Simulation summary

We ran DFT (PBEsol) on a substitutional Pb impurity at the In site (Pb(In)) in Mg3Au2In [No. 26] (1 out of 4) and found that its N(E) within ~0.4 eV of E_F is 0.298 states/eV per atom.
When a substitutional Nb impurity at the Ru site (Nb(Ru)) in CsCl-type TiRu (12.5% Nb-doped) is calculated with optPBE-vdW, the N(E) within ~0.4 eV of E_F is 0.608 states/eV per atom.
We ran HSE06 hybrid DFT on a neutral La-on-Pd antisite (site 3 of 3) in Ca3La3Pd4 [C2] (30-atom cell) and found that its N(E) within ~0.4 eV of E_F is 0.643 states/eV per atom.
When As substituting for S in V2CS2 [R-3m] (1 in 14) is calculated with HISS, the N(E) within ~0.4 eV of E_F is 0.235 states/eV per atom.
When a neutral Ba monovacancy (V(Ba)) in Ba2Au4AgSi3 [No. 115] (30 atoms/cell) is calculated with r2SCAN meta-GGA, the N(E) within ~0.4 eV of E_F is 0.412 states/eV per atom.
We ran rVV10 on Cr substituting for Ta in HfTaSe2Te2 [Cm] (16.7% Cr) and found that its N(E) within ~0.4 eV of E_F is 0.439 states/eV per atom, its near-E_F spin polarization is -0.10 %, its net μ_spin per cell is 2.725 μB and its largest atomic spin magnetic moment is 2.804 μB.
We ran r2SCAN meta-GGA on a substitutional Tl impurity at the Ga site (Tl(Ga)) in ZrAuGaSn [No. 47] (1 out of 8) and found that its N(E) within ~0.4 eV of E_F is 0.411 states/eV per atom.
We ran SOGGA on V substituting for Ta (site 2 of 2) in Ta2W3TiC6 [P4mm] (1 in 8) and found that its N(E) within ~0.4 eV of E_F is 0.413 states/eV per atom.
When a neutral In self-interstitial (In(i)) in Ni3In7 [No. 229] (40 atoms/cell) is calculated with r2SCAN meta-GGA, the N(E) within ~0.4 eV of E_F is 0.253 states/eV per atom.
When Nb14WRh [Cmmm] is calculated with HSE06 hybrid DFT, the N(E) within ~0.4 eV of E_F is 0.896 states/eV per atom.
When a neutral Ni-on-Au antisite (Ni(Au)) (next to 8 Au and 4 Ni) in MoNiAu2 [No. 99] (32 atoms/cell) is calculated with r2SCAN meta-GGA, the N(E) within ~0.4 eV of E_F is 0.710 states/eV per atom.
When a substitutional Zn impurity at the Ge site (Zn(Ge)) in inverse Heusler Mn2CoGe (1 out of 8) is calculated with DFT (PBEsol) (remark: doubtful), the N(E) within ~0.4 eV of E_F is 0.770 states/eV per atom, the near-E_F spin polarization is 55.34 %, the net μ_spin per cell is 22.01 μB and the largest atomic spin magnetic moment is 2.626 μB.